DFT results

O–H bond scission in adsorbed OH on Mo(110) with an O precoverage of 10.7 × 10^14 cm⁻², 1.12 nm² surface supercell
functional: RPBE//rev-vdW-DF2
remark: the layer rearranges into a lower form than its reference; the layer has a lower arrangement that the search missed
E_TS − E(separately adsorbed products): 1.70 eV

surface reaction RuO₄_ads → RuO₃_ads + O_ads on Ru(0001) with 7.9 × 10¹⁴ cm⁻² of preadsorbed CO, 1.02 nm² surface supercell
functional: RPBE//rev-vdW-DF2
remark: the top lies below the separated reactants or products
E_TS − E(separately adsorbed products): 0.77 eV
apparent activation energy relative to the gas-phase reactant: -0.42 eV

elementary step CHC(C)O* → CCO* + CH* on Rh(211) at an O precoverage of 16.9 nm⁻², 1.07 nm² surface supercell
functional: rev-vdW-DF2
remark: this method missed its lab check on clean surfaces' barriers; the surface itself rearranges; an adsorbed state may be short-lived; the layer rearranges into a lower form than its reference; the layer has a lower arrangement that the search missed; the layer rearranges into a higher form than its reference, and a lower one may exist; may include a further rebuilding of the surface; the layer is metastable
E_TS − E(separately adsorbed products): 1.47 eV

splitting of surface-bound Ni(CH₂CHCH₂) into surface-bound Ni(CH₂CHCH) and H on the Al/Ni-terminated (110) face of NiAl already carrying 6.4 Al(CH₃) adsorbates per square nanometer, 0.94 nm² surface supercell
functional: optB88-vdW//rev-vdW-DF2
remark: the same calculation in rev-vdW-DF2 missed its lab check on clean surfaces' barriers; the layer rearranges into a higher form than its reference, and a lower one may exist; an adsorbed state may be short-lived
E_TS − E(separately adsorbed products): 0.13 eV

MoO₂* dissociation to MoO* + O* over O-precovered (12.1 nm⁻²), Si-terminated tetragonal MoSi₂(112), 1.24 nm² surface supercell
functional: RPBE//rev-vdW-DF2
remark: the surface itself rearranges; the layer rearranges into a higher form than its reference, and a lower one may exist; an adsorbed atom has sunk below the surface; the layer has a lower arrangement that the search missed; may include a further rebuilding of the surface; the products may have a lower form, or attract
E_TS − E(separately adsorbed products): 0.93 eV

the reaction Ti(C6H6)2* → Ti(cyclo[CCHCHCHCHCH])(C6H6)* + H* on Si-terminated C54-TiSi2(111) precovered with 15.4 Si per nm², 1.82 nm² cell
functional: RPBE//rev-vdW-DF2
remark: the surface itself rearranges; the layer rearranges into a lower form than its reference; the barrier may be too high, as the path starts above the reactants' lowest state; the layer is metastable; the barrier may be too low, as DFT didn't follow the whole path
E_TS − E(separately adsorbed products): 2.00 eV

reaction Co(CO)* → Co* + CO* on Si-terminated CoSi2(111) precovered with 2.7 Co per nm², 1.12 nm² surface supercell
functional: optB88-vdW//rev-vdW-DF2
remark: the same calculation in rev-vdW-DF2 missed its lab check on clean surfaces' barriers; the program warned about an electronic state; only an estimate, as no saddle converged
E_TS − E(separately adsorbed products): 1.20 eV

reaction HCl* → Cl* + H* on Ni/Si-terminated NiSi(111) precovered with 3.5 Cl per nm², 1.16 nm² surface supercell
functional: r²SCAN+rVV10//rev-vdW-DF2
remark: the same calculation in rev-vdW-DF2 missed its lab check on clean surfaces' barriers; the layer rearranges into a higher form than its reference, and a lower one may exist
E_TS − E(separately adsorbed products): 1.45 eV

reaction CO* → C* + O* on Al-terminated θ-CuAl2(001) precovered with 10.9 O per nm², 1.46 nm² surface supercell
functional: r²SCAN+rVV10//rev-vdW-DF2
remark: the same calculation in rev-vdW-DF2 missed its lab check on clean surfaces' barriers; the surface itself rearranges; the layer rearranges into a higher form than its reference, and a lower one may exist; the layer has a lower arrangement that the search missed; the saddle has no imaginary mode on a rigid slab; may include a further rebuilding of the surface; the saddle is mainly another motion than the bond's breaking
E_TS − E(separately adsorbed products): 3.51 eV

surface reaction SiH₄(ads) → SiH₃(ads) + H(ads) on CoSi(100) (Co/Si termination, Co precoverage 20.5 nm⁻²), 1.17 nm² surface supercell
functional: optB88-vdW//rev-vdW-DF2
remark: the same calculation in rev-vdW-DF2 missed its lab check on clean surfaces' barriers; an adsorbed state may be short-lived; the barrier may be too low, as DFT didn't follow the whole path
E_TS − E(separately adsorbed products): 0.92 eV

the reaction CH3* → CH2* + H* on Al-terminated RuAl(100) precovered with 7.4 CH3 per nm², 1.07 nm² cell
functional: rev-vdW-DF2
remark: this method missed its lab check on clean surfaces' barriers
E_TS − E(separately adsorbed products): 1.10 eV
change in transition-state energy from the clean surface, with both energies relative to the gas: 0.43 eV

reaction IrF2* + H* → IrF* + HF* on Ir(211) precovered with 3.7 N per nm², 1.09 nm² surface supercell
functional: rev-vdW-DF2
remark: this method missed its lab check on clean surfaces' barriers
E_TS − E(separately adsorbed products): 0.54 eV
change in transition-state energy from the clean surface, with both energies relative to the gas: 0.17 eV